Simulation summary

| compound | case | method | bond length Cl-Hf [Å] | height above the adsorbate-free surface's top heavy atom [Å] |
|---|---|---|---|---|
| pristine hexagonal La2O3(0001) | Cl atom (bonded to Hf) of intact adsorbed HfCl4, surface coverage 0.83 nm⁻² | r2SCAN+rVV10 | 2.37 | 3.3 |